Calculated properties

crystal, case, method, remark, result
isolated neutral Be–Hf diatomic system, "lowest electronic state found, relative to the separate atoms", scalar-relativistic MP2, "not checked against measurements; lacks spin-orbit coupling, which matters here", pair potential V(r) at r = 2.2 Å -0.475 eV
the gas-phase dissociative ionization e⁻ + TaMe4 → TaMe3⁺ + CH3 + 2 e⁻, -, r2SCAN-D4//ωB97X-D3(BJ), not checked against measurements; a structure keeps a stray imaginary mode, thermodynamic threshold (T = 0 K) 8.95 eV